DFT results

Task: estimate the MACE-MPA-0 (machine-learned potential) result for the (11-20) surface of Sc2InS (R-3m) (5.3 Å film).
Answer: γ_surf 0.98 J m⁻²